First-principles data

Ni9CoMn2 (#123)
functional: DFT-r2SCAN
formation energy: -0.14 eV per atom